First-principles data

(110) TaGe surface in Pnma, #62 / r2SCAN (remark: on (110), C next to Ta, H to Ge and Ta) / E_ads(dissociated CH4, adjacent fragments, r2SCAN) 0.76 eV